Task: estimate the r²SCAN+rVV10 result for the (201) surface of LaTh3N4 in Cmmm.
Answer: work function Φ 2.4 eV

Task: estimate the DFT-r2SCAN result for YMn4Al8 in #139.
Answer: shear modulus 83 GPa and Young's modulus E 193 GPa